Compound, Symmetry, Theory, Remark, Formation energy [eV atom⁻¹]
ZrNb2WS8, P3m1, r2SCAN, doubtful: it includes the strain energy of another functional's geometry, -1.19